Computed values

At the PBEsol on HSE06 geometries level, the Pd_Si defect in β-N4Si3 (charge -2, spin 1, about Cs symmetry, nucleus: N with 3 Si at 1.74 to 1.76 Å, 3.0 Å from the atom with the most spin) shows a ¹⁴N isotropic hyperfine coupling constant of 2.44 MHz, a nitrogen-14 anisotropic hyperfine parameter (A∥ − a)/2 of 0.97 MHz, a ¹⁴N nuclear quadrupole coupling constant of -2.13 MHz and a Voronoi spin population of the atom of 0.040 electrons.

At the hybrid DFT (HSE06) level, V_N–Ge_Ga in GaN (charge +1, spin 1/2, about C3v symmetry, nucleus: N with 4 Ga at 1.94 to 1.95 Å, 4.93 Å from the atom with the most spin, mean of 3 alike) shows a ¹⁴N isotropic hyperfine coupling constant of 15.4 MHz, a nitrogen-14 anisotropic hyperfine parameter (A∥ − a)/2 of 1.92 MHz, a ¹⁴N nuclear quadrupole coupling constant of 0.42 MHz, an asymmetry parameter η of 0.03, a Voronoi spin population of the atom of 0.041 electrons and a spin-up minus spin-down s occupation in the atom's PAW sphere of 0.005 electrons.

According to r2SCAN on HSE06 geometries, the Os_Al defect in AlN (charge -2, spin 3/2, about C3v symmetry, nucleus: N with 4 Al at 1.87 to 1.91 Å, 3.51 Å from the atom with the most spin, mean of 6 alike) (remark: in a test radical the isotropic part was over 25% off the all-electron value) has a ¹⁴N isotropic hyperfine coupling constant of 1.84 MHz and a nitrogen-14 anisotropic hyperfine parameter (A∥ − a)/2 of 0.32 MHz.

At the r2SCAN on HSE06 geometries level, V_N–Be_B in hexagonal BN (at the measured lattice, charge -1, spin 1/2, about C2v symmetry, nucleus: N with 3 B at 1.44 to 1.45 Å, 4.09 Å from the atom with the most spin, mean of 2 alike) (remark: in a test radical the isotropic part was over 25% off the all-electron value) shows a ¹⁴N isotropic hyperfine coupling constant of 1.70 MHz and a nitrogen-14 anisotropic hyperfine parameter (A∥ − a)/2 of 0.45 MHz.